{"compound": "Rh(Me-amd)(CO)2 adsorbed on Rh(111) precovered with 7.6 CO per nm²", "system": "1.57 nm² cell, Me-amd: N,N'-dimethylacetamidinate", "method": "optB88-vdW//rev-vdW-DF2", "remark": "the same calculation in rev-vdW-DF2 missed its lab check on clean surfaces", "Ead (negative = bound) [eV]": -2.60}
{"compound": "clean Mo(110) surface", "system": "band of the symmetric Mo-N stretch of NH bonded to C and two Mo (mixed with the skeletal bend at C bonded to two C, Mo and N; one mode per cell) at the reacting site after the step aniline → NHPh* + H* (aniline dissociates at a bond to H), 1.1 nm² per periodic cell", "method": "rev-vdW-DF2", "remark": "such values missed their lab check in r2SCAN+rVV10; the product may have lower forms", "harmonic frequency [cm^-1]": 394}
{"compound": "clean (110) facet of GaAs", "system": "etch step *AsH + HF(g) → F (on 1 Ga) + *AsH-H (HF splitting its H-F bond; once the site has reacted with 1 HF), A_cell = 1.35 nm²", "method": "r2SCAN+rVV10", "remark": "not checked against measurements", "activation energy Ea with respect to the adsorbed reactant state [eV]": 1.31, "transition state energy ETS referenced to the free reactants [eV]": 0.34, "ΔE‡_rev [eV]": 0.41}
{"compound": "hydroxylated wurtzite ZnO(0001), with 5.6 bridging OH per nm²", "system": "surface Zn atom (bonded to 4 O; 1.3 Å below the adsorbate-free surface's top heavy atom; one of 3 alike) beside reacted HCOOH (split into OH (on Zn) and CHO (on O and Zn)), coverage 0.92 per nm²", "method": "PBEsol ΔSCF on r2SCAN+rVV10 geometries", "remark": "the slab has an unscreened polarization field; the slab's own field lowers the top's lines by roughly 0.2 eV against the substrate's; other products may be lower", "Zn 2p3/2 core-level shift with respect to the substrate line [eV]": 0.39}